gas-phase ligand exchange between MoH₂Cl₂ and BH₃ to form MoH₃Cl and BH₂Cl by ωB97X-D3(BJ) => new Mo–H bond length in the first product 1.68 angstrom, Mayer bond order of the new Mo-H bond in the first product 0.98, first product's Hirshfeld charge on molybdenum 0.55 e